First-principles data

| crystal | space group | system | method | result |
|---|---|---|---|---|
| Sr<sub>2</sub>Eu<sub>2</sub>Bi<sub>2</sub>O | No. 139 | - | r²SCAN+rVV10 | Drude plasma frequency 0.41 eV; RMS Fermi velocity 1.93 ×10⁵ m/s; ρλ 609 ×10⁻¹⁶ Ω m²; min. plasma freq. 0.29 eV; maximum plasma energy ħω_p 0.45 eV; product of bulk resistivity and mean free path (ρ<sub>0λ</sub>) along the optimal axis 499 ×10⁻¹⁶ Ω m² |
| TiNiPtGa | No. 119 | - | r2SCAN | bare Drude plasma energy 1.84 eV; lowest unscreened intraband plasma energy over electric-field directions 1.48 eV; lowest bulk plasmon energy 14.77 eV; solar-weighted absorptance of an optically thick sample 44 %; light transmittance τ<sub>v</sub> of a 10 nm layer 17 %; hyperbolic spectral bandwidth Δ(ħω) 0.00 eV |
| orthorhombic perovskite SmNiO<sub>3</sub> | - | - | r2SCAN | average spin moment per Ni atom including induced moments 1 Bohr magnetons |
| LaScAu4 | P4/mmm | - | r2SCAN | C<sub>11</sub> 123 GPa; C<sub>12</sub> 80.9 GPa; C<sub>13</sub> 91.0 GPa; C<sub>33</sub> 172 GPa; C<sub>44</sub> 33.1 GPa; C<sub>66</sub> 57.0 GPa |
| NbNiPd | No. 59 | - | r2SCAN | number of electrons in occupied 4d states per Nb atom 4.3; centroid of the occupied Nb 4d PDOS (E<sub>F</sub> = 0) -2.68 eV; number of electrons in occupied 3d states per Ni atom 8.8; centroid of the occupied Ni 3d PDOS (E<sub>F</sub> = 0) -2.03 eV; number of electrons in occupied 4d states per Pd atom 9.2; centroid of the occupied Pd 4d PDOS (E<sub>F</sub> = 0) -3.54 eV |
| BaSr<sub>2</sub>(PO<sub>4</sub>)<sub>2</sub> | No. 166 | - | r2SCAN | mean Ba Bader volume 21.8 Å3; mean Sr Bader volume 16.2 Å3; mean P Bader volume 2.8 Å3; mean O Bader volume 14.2 Å3 |
| GeO | No. 19 | - | HSE06 | calculated E<sub>g</sub>^dir 1.66 eV; calculated fundamental gap including spin–orbit effects 1.64 eV |
| V<sub>4</sub>C | No. 141 | - | r2SCAN | vanadium 3d density of states at the Fermi energy per eV per vanadium atom 0.60; carbon 2p density of states at the Fermi energy per eV per carbon atom 0.050 |
| BePuF<sub>5</sub> | No. 15 | - | r2SCAN | DOS effective mass m<sub>d</sub>* of the conduction band 23 m_e; 300 K effective density of conduction-band states N<sub>C</sub> 2.8e+21 cm^-3; ΔE to next CB (same spin) 0.00 eV; opposite-spin CB edge relative to the overall CB minimum 1.66 eV; m*<sub>DOS</sub>,h 31 m_e; VB effective density of states at 300 K 4.3e+21 cm^-3 |
| Pb<sub>8</sub>Te | No. 139 | - | r2SCAN | E<sub>f</sub> -0.01 eV atom⁻¹ |
| Rb3MnH8 | P63mc | - | r2SCAN | depth of the opposite-spin VBM below the overall VBM 0.00 eV; spin splitting between the conduction band edges 0.69 eV |
| HfTeS | No. 156 | - | r²SCAN+rVV10 | number of electrons in occupied 5d states per Hf atom 2.7; number of electrons in occupied 5s states per Te atom 1.8; centroid of the occupied Te 5s PDOS (E<sub>F</sub> = 0) -11.35 eV; number of electrons in occupied 5p states per Te atom 4.3; centroid of the occupied Te 5p PDOS (E<sub>F</sub> = 0) -2.82 eV; number of electrons in occupied 3p states per S atom 4.6 |
| Sc<sub>5</sub>CoRu<sub>4</sub> | No. 123 | - | r2SCAN | EFG V<sub>zz</sub> (Co) -0.35 ×10²¹ V/m²; EFG asymmetry (Co) 0.00; magnitude of C<sub>Q</sub>(Co) 3.58 MHz; highest Co NQR frequency 0.766 MHz |
| Ca<sub>3</sub>AgAl<sub>3</sub>Ge<sub>2</sub> | No. 189 | - | r2SCAN | cell volume per atom 21.0 Å3/atom |
| SrFeCuAs<sub>2</sub> | No. 119 | - | r2SCAN | E<sub>f</sub> -0.64 eV atom⁻¹ |
| Ni<sub>3</sub>Sb<sub>2</sub> | No. 72 | recoil-free γ-ray resonance absorption by antimony-121 | r2SCAN | δ(Sb) relative to InSb 0.51 mm/s; Sb quadrupole interaction eQV_zz -4.06 mm/s; EFG V<sub>zz</sub> (Sb) 9.25 ×10²¹ V/m²; EFG asymmetry (Sb) 0.16 |
| La<sub>2</sub>Pd<sub>3</sub>ZnSn<sub>4</sub> | No. 115 | - | r2SCAN | magnitude of C<sub>Q</sub>(Zn) 7.68 MHz; highest Zn NQR frequency 2.30 MHz |
| Ti<sub>2</sub>NiC | No. 63 | - | r2SCAN | cell volume per atom 12.1 Å3/atom |
| NbO<sub>2</sub> | No. 14 | - | r2SCAN | mean O Bader volume 11.2 Å3 |
| La<sub>2</sub>YCu<sub>6</sub> | No. 191 | - | r2SCAN | C<sub>11</sub> 119 GPa; C<sub>12</sub> 84.8 GPa; C<sub>13</sub> 54.0 GPa; C<sub>33</sub> 85.9 GPa; C<sub>44</sub> 18.3 GPa |
| ScCoSn | No. 63 | - | r2SCAN | magnitude of C<sub>Q</sub>(Co) 11.6 MHz; highest Co NQR frequency 2.46 MHz; EFG V<sub>zz</sub> (Sn) 10.3 ×10²¹ V/m²; EFG asymmetry (Sn) 0.91 |
| RbKCa<sub>2</sub>Sb<sub>2</sub> | No. 99 | - | r²SCAN+rVV10 | closest Ca–Sb contact distance 3.14 Å; closest K–Sb contact distance 3.60 Å; closest Rb–Sb contact distance 3.62 Å |
| Dy3Co6Sn5 | Immm | - | r2SCAN | bulk modulus K 102 GPa |
| Ca2ZnAl | Fm-3m | - | r2SCAN | bare Drude plasma energy 5.50 eV; lowest bulk plasmon energy 11.64 eV; solar-weighted absorptance of an optically thick sample 35 %; light transmittance τ<sub>v</sub> of a 10 nm layer 27 %; average interband ε₂ between 800 and 2500 nm 11 |